- Pd(001) slab (Fm-3m, no. 225), t_film = 11.7 Å: r²SCAN N(E) within ~0.2 eV of EF 2.008 states/eV per atom
- ZrN, (10-10) film, about 11 Å thick: WC N(E) within ~0.2 eV of EF 0.371 states/eV per atom
- CoCuAl2 (Cmme): GGA-PBE N(E) within ~0.2 eV of EF 0.117 states/eV per atom
- α-Sr2VO4 (I4/mmm), (001) surface, 18.9 Å film: AM05 N(E) within ~0.2 eV of EF 0.352 states/eV per atom, spin polarisation in the vicinity of the Fermi level 83.71 %, largest on-site spin moment 0.713 Bohr magnetons
- VO2, (100) film, thickness: approx. 9 Å: LDA N(E) within ~0.2 eV of EF 0.533 states/eV per atom, spin polarisation in the vicinity of the Fermi level 52.38 %, largest on-site spin moment 0.949 Bohr magnetons
- ordered In0.75Ga0.25Te(010) slab (P-1, no. 2), t_film = 7.0 Å: rev-vdW-DF2 N(E) within ~0.2 eV of EF 0.446 states/eV per atom
- FeB-type ZrSi(001) slab, t_film = 7.9 Å: WC N(E) within ~0.2 eV of EF 0.904 states/eV per atom
- MgAg2Al (Fm-3m, no. 225): GGA-PBE N(E) within ~0.2 eV of EF 0.214 states/eV per atom, average Fermi velocity 13.02 10⁵ m/s
- rock-salt MnO(001) slab (Fm-3m, no. 225), t_film = 11.1 Å: LDA (remark: not the ground state) N(E) within ~0.2 eV of EF 0.308 states/eV per atom, spin polarisation in the vicinity of the Fermi level 40.34 %, largest on-site spin moment 4.772 Bohr magnetons
- epsilon-TaN(10-10) slab (P-62m, no. 189), t_film = 12.1 Å: revPBE N(E) within ~0.2 eV of EF 0.350 states/eV per atom
- HfCo, (110) film, thickness: approx. 9 Å: GGA-PBE N(E) within ~0.2 eV of EF 0.690 states/eV per atom
- NbAlMo(11-20) slab (P3m1, no. 156), t_film = 11.3 Å: r²SCAN+SOC N(E) within ~0.2 eV of EF 0.692 states/eV per atom
- ordered Zr0.5Ti0.5Si(100) slab (Pmn21, no. 31), t_film = 3.7 Å: WC N(E) within ~0.2 eV of EF 0.734 states/eV per atom
- MoSi(001) slab (P213, no. 198), t_film = 7.3 Å: r²SCAN N(E) within ~0.2 eV of EF 0.683 states/eV per atom
- BiTaS4 (Cm), sheet, 2 layers: PBE+D3(BJ) (remark: doubtful: the cells may differ in a second way, such as a distortion that only some of them made, so their differences needn't come from the stated change) N(E) within ~0.2 eV of EF 0.314 states/eV per atom
- NiCu2, (111) film, about 13 Å thick, with Pt for the outermost Cu: GGA-PBE N(E) within ~0.2 eV of EF 1.002 states/eV per atom, spin polarisation in the vicinity of the Fermi level -54.76 %, largest on-site spin moment 0.690 Bohr magnetons